| Compound | Space group | Functional | Remark | ΔH_mix relative to Fr2PtH2 (I4/mmm) and Cs2PtH2 (I4/mmm) [meV atom⁻¹] |
|---|---|---|---|---|
| CsFrH2Pt | Cmcm | HSE06 hybrid DFT | doubtful: it includes the strain energy of another functional's geometry | 0.485 |